First-principles data

Cu5FeCl12 (space group P-1)
functional: r²SCAN+U+rVV10
Cu–Cl nearest-neighbor distance: 2.28 Å
Fe–Cl nearest-neighbor distance: 2.39 Å

LaAlSn (space group I4_1md)
functional: DFT (r2SCAN)
lightness (L*): 72
redness (a*): 2
b* coordinate in CIELAB colour space: -4
C* value in CIELAB color space: 4

Pd3S8 (space group R-3)
functional: DFT (r2SCAN)
hyperbolic bandwidth: 0.00 eV
average interband ε₂ between 800 and 2500 nm: 27

K6O(SO4)2 (space group Fm-3m)
functional: DFT (r2SCAN)
computed minimum direct band gap: 2.82 eV